DFT results

Q: What does r2SCAN+rVV10 give for a (110)-oriented NiPdSb surface (F4̄3m, no. 216) (t_film = 8.3 Å)?
A: The surface energy is 1.4 J/m2.

Task: estimate the HSEsol result for the (100) surface of Ba2TaS2Se2 (I4/mmm) (7.2 Å film) (remark: doubtful: it includes the strain energy of another functional's geometry).
Answer: surface energy 0.6 J/m2

Task: estimate the MACE-MPA-0 (machine-learned potential) result for a (001)-oriented C₄Sc₂Ta₃ surface (C2/m, no. 12) (t_film = 20.6 Å).
Answer: surface energy 1.6 J/m2

Q: What does vdW-DF2 give for the (010) surface of Cd3Zn2S3Te2 (Cm) (4.2 Å film) (remark: doubtful: it includes the strain energy of another functional's geometry)?
A: The surface energy is 0.3 J/m2.

Q: What does r²SCAN give for a (010)-oriented FHfS₂Tl surface (P2₁/m, no. 11) (t_film = 5.5 Å)?
A: The surface energy is 0.6 J/m2.

Task: estimate the MACE-MPA-0+D3(BJ) (machine-learned potential) result for a (100)-oriented CdMg₂S₂Se surface (Cmc2₁, no. 36) (t_film = 12.3 Å).
Answer: surface energy 0.7 J/m2

Q: What does BLYP give for a (110)-oriented CuHfSc surface (I4mm, no. 107) (t_film = 4.4 Å) (remark: doubtful: it includes the strain energy of another functional's geometry)?
A: The surface energy is 1.2 J/m2.

Task: estimate the GGA-PBEsol result for a (112̄0)-oriented Cl₆NaRb₂Rh surface (P3̄m1, no. 164) (t_film = 10.4 Å).
Answer: surface energy 0.2 J/m2

Q: What does HSE give for a (101̄0)-oriented AsCoNi surface (P6̄2m, no. 189) (t_film = 20.8 Å) (remark: doubtful: it includes the strain energy of another functional's geometry)?
A: The surface energy is 1.8 J/m2.

Q: What does vdW-DF2 give for a (100)-oriented Al₂BaGe₂ surface (I4/mmm, no. 139) (t_film = 6.4 Å) (remark: doubtful: it includes the strain energy of another functional's geometry)?
A: The surface energy is 0.5 J/m2.

Task: estimate the EAM (force field) result for a (100)-oriented Co₂NiPd surface (I4̄m2, no. 119) (t_film = 3.6 Å).
Answer: surface energy 1.9 J/m2

Task: estimate the HSE result for a (001)-oriented Mg₃MoN₃ surface (Cmcm, no. 63) (t_film = 4.4 Å) (remark: doubtful: it includes the strain energy of another functional's geometry).
Answer: surface energy 0.9 J/m2

Q: What does EAM (force field) give for a (010)-oriented Pt₅W surface (Cmmm, no. 65) (t_film = 17.6 Å)?
A: The surface energy is 1.9 J/m2.

Task: estimate the DFT-LDA result for a (110)-oriented NbTa₄W surface (P4/mmm, no. 123) (t_film = 6.9 Å) (remark: doubtful: it includes the strain energy of another functional's geometry).
Answer: surface energy 2.8 J/m2

Q: What does HSE give for the (10-10) surface of IrCo2NiGa4 (R-3m) (4.7 Å film) (remark: doubtful: it includes the strain energy of another functional's geometry)?
A: The surface energy is 1.5 J/m2.

Q: What does HSEsol give for the (001) surface of WRh3 (Pmmn) (9.5 Å film) (remark: doubtful: it includes the strain energy of another functional's geometry)?
A: The surface energy is 3.0 J/m2.

Task: estimate the HSE result for the (11-20) surface of Nb4AlC2As (P-6m2) (4.8 Å film) (remark: doubtful: it includes the strain energy of another functional's geometry).
Answer: surface energy 2.5 J/m2

Q: What does GGA-PBEsol give for a (101̄0)-oriented MgNi₂Si₂Y surface (P3̄m1, no. 164) (t_film = 7.0 Å)?
A: The surface energy is 2.1 J/m2.

Q: What does rev-vdW-DF2 give for the (100) surface of Cr4Ru (I4/m) (12.8 Å film) (remark: doubtful: it includes the strain energy of another functional's geometry)?
A: The surface energy is 3.3 J/m2.

Task: estimate the rVV10 result for the (110) surface of YNbIr2Sb2 (Pmn21) (8.0 Å film) (remark: doubtful: it includes the strain energy of another functional's geometry).
Answer: surface energy 1.8 J/m2

Task: estimate the r2SCAN+SOC result for a (110)-oriented Nb₅V surface (C2/m, no. 12) (t_film = 6.1 Å) (remark: doubtful: it includes the strain energy of another functional's geometry).
Answer: surface energy 2.5 J/m2

Q: What does DFT-LDA give for a (112̄0)-oriented BaIr surface (R3̄m, no. 166) (t_film = 4.4 Å) (remark: doubtful: it includes the strain energy of another functional's geometry)?
A: The surface energy is 1.0 J/m2.

Q: What does r2SCAN+D3(BJ)-ATM give for the (110) surface of CuI2Br (P21/m) (11.2 Å film)?
A: The surface energy is 0.2 J/m2.

Task: estimate the PET-OMat-S (machine-learned potential) result for a (010)-oriented AlGa₃N₆Sc₂ surface (Cmmm, no. 65) (t_film = 12.8 Å).
Answer: surface energy 0.7 J/m2